Q: What does HSE06@PBE give for a 2D sheet of Bi2Te3 (R-3m) (2 monolayers)?
A: The calculated minimum vertical band gap is 0.868 eV.
Experimentally, bulk Bi2Te3 (R-3m) has a smallest direct gap of 0.18 eV.